Relaxed structures from a DFT study of C on Si's site near the interface of Al2O3 on 4H-SiC(0001)

They can include metastable forms and reference structures, such as a clean host or a free molecule. Learned potentials proposed many of the starting structures, and made any amorphous part.

A periodic cell (Al100C151H8O162Si149, charge -2), relaxed in HSE06:
570
Lattice="10.6706 11.0892 0 -11.5242 11.0892 0 0.2194 0.2714 24.2736" pbc="T T T"
C -3.362 11.867 0.125
C 7.741 11.871 0.138
C -0.773 3.06 0.224
C -3.789 3.731 0.222
C -4.622 6.64 0.235
C 0.421 8.197 0.205
C -5.522 9.612 0.193
C 5.573 9.618 0.189
C -1.204 14.146 0.196
C -4.216 14.829 0.213
C -7.253 15.519 0.177
C 3.846 15.511 0.182
C -5.052 17.737 0.23
C -0.001 19.283 0.213
C 0.044 0.079 0.306
C -7.678 7.507 0.28
C 3.42 7.505 0.268
C -2.442 8.888 0.276
C -8.521 10.47 0.272
C 2.574 10.463 0.282
C -0.388 11.153 0.316
C -6.36 12.595 0.321
C 4.737 12.593 0.328
C 0.855 16.3 0.344
C -2.855 19.99 0.262
C 2.207 2.324 0.371
C 1.28 5.219 0.353
C -1.649 5.964 0.431
C 1.784 13.406 0.379
C -2.077 17.056 0.426
Si -2.495 2.506 0.798
Si -6.371 6.177 0.767
Si 4.729 6.18 0.766
Si -4.222 8.385 0.808
Si 6.883 8.391 0.796
Si -5.052 11.34 0.806
Si 6.048 11.342 0.813
Si -2.924 13.595 0.778
Si 5.171 14.347 0.849
Si -5.924 14.35 0.838
Si 0.455 1.824 0.896
Si -3.375 5.435 0.908
Si 1.69 7.002 0.853
Si -7.191 9.2 0.904
Si 3.908 9.197 0.907
Si -10.233 9.885 0.886
Si 0.861 9.88 0.897
Si -2.117 10.663 0.866
Si 8.991 10.667 0.871
Si 0.022 12.912 0.877
Si -3.803 16.529 0.903
Si 1.265 18.084 0.854
Si 2.627 4.043 0.998
Si -0.401 4.724 1.042
Si -1.196 7.685 0.992
Si 3.053 12.145 0.994
Si -8.045 12.15 0.985
Si 2.199 15.129 1
Si -0.829 15.809 1.022
Si -1.621 18.775 0.99
C -2.505 2.513 2.732
C -6.374 6.217 2.708
C 4.725 6.218 2.707
C -4.207 8.428 2.723
C 6.895 8.433 2.719
C -5.068 11.378 2.725
C 6.032 11.378 2.734
C -2.932 13.603 2.715
C -5.933 14.353 2.746
C 0.483 1.795 2.79
C 2.607 4.018 2.847
C -3.375 5.462 2.794
C 1.74 6.958 2.768
C -1.226 7.696 2.849
C -7.222 9.199 2.779
C 3.879 9.195 2.783
C -10.194 9.917 2.78
C 0.905 9.912 2.787
C -2.089 10.656 2.762
C 9.012 10.659 2.768
C -8.064 12.141 2.829
C 3.037 12.136 2.837
C 0.055 12.881 2.775
C 5.167 14.349 2.756
C 2.181 15.103 2.848
C -3.804 16.555 2.79
C 1.311 18.044 2.767
C -1.653 18.788 2.846
C -0.388 4.732 2.879
C -0.814 15.818 2.864
Si -1.237 1.295 3.402
Si -2.109 4.228 3.434
Si -5.091 4.989 3.387
Si 3.037 5.752 3.411
Si -2.95 7.196 3.407
Si -5.929 7.942 3.358
Si 5.176 7.94 3.361
Si -8.924 8.681 3.409
Si 2.177 8.68 3.415
Si -0.809 9.432 3.419
Si -3.795 10.155 3.375
Si 7.307 10.155 3.385
Si -6.768 10.904 3.41
Si 4.335 10.901 3.42
Si -9.775 11.638 3.427
Si 1.319 11.637 3.421
Si -1.665 12.384 3.386
Si -4.642 13.113 3.353
Si 6.457 13.11 3.37
Si -7.621 13.87 3.434
Si 3.476 13.87 3.436
Si -2.535 15.318 3.419
Si -5.517 16.077 3.387
Si 2.607 16.839 3.411
Si -3.374 18.287 3.408
Si -1.233 20.522 3.425
Si 0.901 3.504 3.462
Si 0.052 6.468 3.457
Si 0.472 14.591 3.454
Si -0.378 17.555 3.452
C -1.238 1.301 5.301
C 0.9 3.508 5.336
C -2.103 4.247 5.322
C 3.035 5.74 5.303
C 0.049 6.469 5.334
C -2.953 7.211 5.298
C -5.936 7.95 5.268
C 5.168 7.945 5.273
C 2.179 8.683 5.311
C -0.807 9.438 5.306
C -3.796 10.164 5.269
C 7.301 10.161 5.285
C -6.784 10.904 5.291
C 4.319 10.901 5.307
C -9.77 11.641 5.318
C 1.323 11.641 5.31
C -1.662 12.39 5.286
C -4.651 13.12 5.258
C 6.447 13.117 5.28
C -7.634 13.862 5.318
C 3.467 13.863 5.32
C 0.474 14.593 5.332
C -2.526 15.335 5.303
C -5.515 16.079 5.288
C 5.582 16.084 5.285
C 2.604 16.828 5.303
C -0.382 17.556 5.329
C -3.376 18.301 5.298
C 1.748 19.772 5.303
C -1.232 20.527 5.314
Si 0.472 1.781 5.942
Si 2.61 4.012 5.936
Si -0.388 4.741 5.945
Si -3.385 5.49 5.923
Si 4.742 6.226 5.925
Si 1.757 6.959 5.945
Si -1.242 7.709 5.918
Si -4.235 8.45 5.905
Si 6.87 8.441 5.922
Si -7.216 9.183 5.922
Si 3.891 9.174 5.928
Si 0.899 9.917 5.935
Si -2.094 10.669 5.908
Si 9.004 10.664 5.927
Si -5.078 11.397 5.887
Si 6.025 11.392 5.92
Si -8.056 12.134 5.942
Si 3.035 12.134 5.929
Si 0.042 12.869 5.937
Si -2.955 13.615 5.908
Si 8.143 13.613 5.934
Si -5.923 14.349 5.922
Si 5.177 14.359 5.921
Si 2.183 15.1 5.934
Si -0.816 15.829 5.94
Si -3.805 16.576 5.915
Si 4.31 17.32 5.915
Si 1.322 18.051 5.941
Si -1.666 18.798 5.932
Si 0.477 21.005 5.947
C 0.477 1.783 7.819
C 2.606 4.013 7.813
C -0.394 4.747 7.826
C -3.384 5.511 7.809
C 4.741 6.225 7.813
C 1.754 6.952 7.827
C -1.244 7.718 7.794
C 6.864 8.446 7.809
C -4.242 8.468 7.791
C -7.225 9.19 7.814
C 3.883 9.178 7.824
C 0.899 9.912 7.825
C -2.097 10.679 7.796
C 9 10.671 7.811
C -5.085 11.394 7.751
C 6.013 11.394 7.805
C -8.049 12.137 7.829
C 3.032 12.137 7.812
C 0.046 12.868 7.824
C -2.963 13.622 7.787
C 8.135 13.624 7.824
C -5.921 14.347 7.811
C 5.179 14.369 7.81
C 2.182 15.098 7.816
C -0.817 15.827 7.82
C -3.796 16.588 7.791
C 4.309 17.325 7.796
C 1.318 18.043 7.818
C -1.666 18.804 7.809
C 0.48 21.001 7.832
Si -0.816 3.009 8.44
Si -1.675 6.001 8.434
Si -4.667 6.754 8.429
Si 0.467 8.178 8.439
Si 8.571 8.942 8.446
Si -2.531 8.953 8.405
Si -5.528 9.709 8.441
Si -0.385 11.142 8.445
Si -3.417 11.901 8.399
Si 7.707 11.892 8.448
Si 4.743 12.639 8.428
Si -9.328 13.373 8.446
Si 1.76 13.374 8.447
Si -1.259 14.094 8.429
Si -4.223 14.881 8.437
Si -7.203 15.577 8.435
Si 3.891 15.601 8.434
Si -2.094 17.082 8.444
Si 3.021 18.552 8.441
Si -0.804 22.229 8.448
Si 1.318 5.227 8.464
Si 3.46 7.45 8.461
Si 5.59 9.672 8.466
Si -8.493 10.428 8.499
Si 2.605 10.417 8.459
Si -6.321 12.603 8.465
Si 6.876 14.89 8.463
Si 0.893 16.32 8.457
Si -5.071 17.806 8.451
Si 0.043 19.273 8.467
C -0.823 2.997 10.317
C -1.674 6.034 10.306
C -4.684 6.817 10.321
C 0.469 8.156 10.322
C -2.533 8.977 10.289
C 8.565 8.955 10.321
C -3.562 11.866 10.278
C 7.68 11.9 10.34
C 4.74 12.659 10.3
C -9.294 13.377 10.32
C 1.765 13.378 10.348
C -1.293 14.058 10.303
C -4.217 14.92 10.324
C -7.194 15.539 10.318
C 3.896 15.605 10.326
C -2.078 17.096 10.312
C -5.068 17.808 10.329
C 3.016 18.558 10.304
C -0.802 22.219 10.325
C -3.785 3.857 10.386
C 1.302 5.208 10.371
C 3.452 7.438 10.361
C 5.577 9.672 10.374
C -5.505 9.86 10.35
C 2.597 10.426 10.367
C -8.502 10.454 10.412
C -0.393 11.128 10.366
C -6.172 12.485 10.38
C 0.887 16.293 10.354
C 0.052 19.256 10.36
Si -2.154 10.725 10.837
C -5.048 11.365 10.842
Si 0.51 1.771 10.892
Si -0.452 4.739 10.938
Si 4.768 6.193 10.936
Si -1.256 7.748 10.921
Si -4.265 8.555 10.889
Si 8.996 10.679 10.919
Si 0.038 12.883 10.916
Si -3.036 13.618 10.898
Si 8.126 13.626 10.908
Si -5.873 14.31 10.908
Si 5.185 14.384 10.917
Si 2.192 15.105 10.946
Si -0.856 15.809 10.936
Si 4.294 17.356 10.925
Si 2.62 4.001 10.951
Si -3.37 5.652 11.007
Si 1.746 6.913 10.973
Si 6.869 8.432 11
Si -7.265 9.189 11.04
Si 3.876 9.167 10.974
Si 0.903 9.852 10.958
Si 5.972 11.405 10.985
Si -7.975 12.179 11.035
Si 3.051 12.165 10.963
Si -3.753 16.643 11.029
Si 1.328 18.009 10.989
Si -1.673 18.817 10.963
Si 0.471 20.978 10.995
H 0.545 1.749 12.364
H 4.747 6.174 12.423
H 0.092 12.868 12.38
H 4.303 17.324 12.411
O -0.688 4.699 12.512
O 9.066 10.756 12.542
O -2.413 10.885 12.498
O -3.175 13.737 12.542
O -0.956 15.712 12.513
O 2.754 4.103 12.615
O -3.332 6.059 12.587
O 1.84 6.863 12.634
O -1.392 7.961 12.577
O 6.899 8.301 12.597
O -4.19 8.837 12.574
O -7.499 8.943 12.602
O 3.767 9.276 12.63
O 0.925 9.519 12.574
O 5.752 11.471 12.622
O 3.194 12.248 12.638
O -7.948 12.561 12.596
O 8.008 13.557 12.562
O 5.182 14.299 12.583
O -5.896 14.372 12.565
O 2.357 15.104 12.619
O 1.408 17.871 12.637
O -1.798 18.968 12.609
O 0.398 20.747 12.625
Al -4.287 10.737 12.666
O -3.566 16.816 12.653
Al -3.029 7.567 13.542
Al 4.239 10.865 13.493
Al -7.508 14.022 13.545
Al -3.409 18.531 13.549
Al 3.598 14.041 13.557
Al -2.16 15.111 13.644
Al -1.684 3.972 13.735
Al 2.06 8.456 13.688
Al -0.752 9.247 13.748
Al 6.483 13.433 13.716
Al 1.719 19.602 13.69
Al -1.267 20.443 13.725
Al 9.18 12.035 13.807
Al -4.72 13.674 13.789
Al 2.557 5.434 13.932
Al 2.097 16.542 13.932
O -4.128 11.882 14.03
Al -1.949 12 13.996
O -0.722 2.535 14.142
O -0.439 10.999 14.1
O -1.194 13.611 14.11
O 10.536 11.054 14.431
O -3.352 3.801 14.523
O -2.359 8.943 14.604
O 2.672 10.167 14.602
O 7.541 12.117 14.613
O 4.715 13.056 14.613
O -2.821 20.024 14.607
O 3.922 4.464 14.704
O 2.886 7.104 14.735
O -8.489 10.005 14.731
O -6.299 13.318 14.694
O -3.72 14.838 14.683
O 3.516 15.502 14.714
O 0.507 8.603 14.819
O 2.466 18.143 14.759
O 0.008 19.683 14.795
Al -9.931 11.052 14.916
Al 1.141 11.154 14.895
O 1.581 12.847 14.896
O 1.254 4.539 14.953
O -9.489 12.764 14.958
O 0.833 15.657 14.969
O -1.715 16.256 15.028
Al 0.732 2.779 15.1
O -1.316 5.177 15.07
Al 0.24 13.947 15.104
O -3.451 6.862 15.203
O 5.084 10.53 15.197
O -3.839 17.921 15.237
O -5.893 10.684 15.523
Al -3.151 5.149 15.693
O -2.409 11.653 15.696
Al 6.671 11.2 15.798
Al -3.481 16.258 15.756
Al -4.185 11.245 15.852
Al 0.156 5.465 16.005
Al -0.286 16.592 16.023
Al -7.284 9.726 16.067
Al 3.72 9.688 16.136
Al -6.586 12.335 16.137
Al 4.309 12.496 16.229
Al -3.346 19.493 16.216
Al -2.948 8.371 16.25
Al -7.027 15.447 16.368
Al 4.046 15.534 16.394
Al 2.855 7.174 16.499
Al 2.471 18.293 16.509
O -0.167 2.355 16.645
O -10.524 10.639 16.65
O 0.413 10.792 16.61
O -0.66 13.503 16.643
Al -0.019 19.681 16.603
O 1.009 6.848 16.688
Al 0.422 8.578 16.651
O 5.852 15.492 16.711
O 0.587 17.957 16.712
O -6.529 8.061 16.84
O -5.241 15.577 16.767
O 4.478 8.075 16.86
O 2.237 8.93 16.863
O -3.78 9.855 16.942
O 7.376 10.041 16.902
Al -1.144 11.801 16.894
O 5.965 12.488 16.894
O -4.94 12.573 16.882
O -8.764 8.876 16.962
O 3.32 11.239 16.993
O -1.362 8.437 17.136
O -7.728 11.257 17.102
O -7.318 13.832 17.091
O 3.704 13.92 17.124
O 3.292 5.53 17.236
O -1.811 19.529 17.187
O -2.221 4.995 17.296
O -2.496 16.288 17.314
O 2.895 16.659 17.267
Al 0.216 0.899 17.561
O 0.357 4.666 17.64
O 0.006 15.747 17.646
O -3.774 7.353 17.721
Al -4.696 14.129 17.7
Al 6.426 14.057 17.684
O -4.238 18.582 17.703
Al -1.053 3.531 17.762
Al -1.439 14.692 17.829
Al -9.195 10.424 17.915
Al 1.726 10.739 17.934
O 8.097 13.693 18.099
Al 5.624 7.81 18.199
Al -5.403 7.883 18.199
O -3.028 13.915 18.19
Al 1.929 5.135 18.383
Al -2.516 6.323 18.383
O -1.944 11.327 18.408
O -9.752 12.193 18.445
Al -8.187 13.074 18.411
Al 1.514 16.29 18.407
Al -2.846 17.661 18.362
O 9.634 11.208 18.557
O 1.466 12.403 18.59
Al 2.964 13.298 18.596
O 0.513 9.077 18.657
Al 7.132 10.324 18.695
Al -3.773 10.409 18.695
O 0.16 20.195 18.686
O 5.537 9.517 18.88
Al -1.216 8.804 18.97
O -5.431 9.537 18.96
Al -1.612 20.195 19.011
O 2.432 3.502 19.106
O 2.082 14.742 19.226
O -0.473 2.615 19.258
O 2.633 10.056 19.298
O -0.95 13.771 19.333
O -1.266 7.058 19.383
O -8.363 10.013 19.399
Al 8.733 12.549 19.422
O 5.718 14.542 19.35
O -5.382 14.597 19.38
O -5.705 6.483 19.529
O 5.371 6.492 19.511
O -6.912 12.279 19.498
O 4.24 12.264 19.461
Al -2.443 12.711 19.459
O -1.686 18.378 19.469
O -2.837 9.227 19.638
O 8.183 9.309 19.636
O 6.962 11.906 19.581
O 1.741 6.431 19.658
Al -6.73 10.482 19.681
Al 4.264 10.455 19.671
O -4.193 11.979 19.651
O -3.385 16.663 19.748
O 1.296 17.54 19.689
O -2.983 5.401 19.803
Al 1.813 8.454 19.795
Al 1.378 19.509 19.849
Al 0.692 13.757 19.907
Al -5.034 16.24 19.938
Al 1.088 2.769 20.025
Al -4.662 5.1 19.971
Al -5.584 13.145 20.431
Al 5.538 13.103 20.439
O 3.442 8.201 20.539
O -7.703 8.132 20.634
Al -1.663 6.206 20.947
Al -2.08 17.379 20.931
Al -6.655 6.893 21.048
Al 4.429 6.919 21.035
O -1.317 20.793 20.985
O -0.865 9.666 21.051
O -9.996 12.439 21.072
O 1.075 12.409 21.119
O 0.356 15.165 21.149
O 0.747 4.127 21.158
O -1.918 12.226 21.223
O 9.2 12.239 21.221
Al 1.506 5.794 21.389
Al -2.572 9.157 21.442
Al 8.521 9.183 21.428
O 4.5 10.347 21.445
Al 1.102 16.826 21.385
O 1.403 9.01 21.511
O -6.577 10.33 21.465
Al -0.384 11.357 21.534
Al 10.744 11.351 21.517
O 0.947 20.173 21.541
O 3.433 5.502 21.605
O 4.003 13.62 21.608
O -7.092 13.657 21.63
O 3.034 16.557 21.61
O -0.079 6.814 21.716
O -2.807 7.344 21.697
O -0.481 17.898 21.743
O -3.226 18.485 21.743
O -4.646 5.123 21.809
O 6.792 13.418 21.801
O -4.31 13.451 21.817
O -5.049 16.254 21.783
O -5.359 7.863 21.877
O 5.735 7.888 21.855
O -1.812 4.637 22.025
Al -8.061 9.341 22.036
Al 3.031 9.334 22.044
O -3.823 10.331 21.981
O 7.268 10.355 21.99
O -2.24 15.76 21.994
Al -8.514 12.539 22.119
Al 2.561 12.52 22.131
Al -3.288 12.022 22.373
Al 7.845 12.021 22.392
Al -3.424 3.938 22.527
Al -0.018 8.529 22.503
Al -5.348 9.581 22.498
Al 5.743 9.601 22.491
Al -3.842 15.058 22.514
Al -0.424 19.583 22.525
Al -4.208 6.766 22.578
Al 3.52 15.138 22.612
Al -7.585 15.162 22.609
Al -4.638 17.879 22.572
Al -0.199 4.141 22.707
Al -0.625 15.216 22.656
O 3.548 8.063 23.129
O 2.747 10.946 23.06
O -8.345 10.97 23.053
O -2.161 20.235 23.144
O 2.608 2.811 23.194
O 1.235 5.239 23.211
O -7.552 8.083 23.152
O -1.778 9.074 23.16
O -0.077 11.34 23.185
O -11.164 11.46 23.172
O 2.209 13.881 23.206
O 0.825 16.302 23.206
H -6.168 12.865 23.501
H 4.927 12.859 23.507
H -1.37 6.277 23.617
H -1.803 17.362 23.612
